* BaZn₂(PO₄)₂ in P2₁/c, #14, point defect K_Ba, in the growth that favours it most: r2SCAN with HSE06 band edges (remark: further charges may be stable) formation energy in the 0 charge state with the Fermi level at the valence band maximum 1.16 eV, formation energy in the -1 charge state with the Fermi level at the valence band maximum 2.79 eV
* Ca4P6O19 in P-1, interstitial Ca, in the growth that favours it most: r2SCAN with HSE06 band edges (remark: further charges may be stable) formation energy in the +2 charge state with the Fermi level at the valence band maximum -4.88 eV, formation energy in the +1 charge state with the Fermi level at the valence band maximum 0.33 eV, formation energy in the 0 charge state with the Fermi level at the valence band maximum 3.98 eV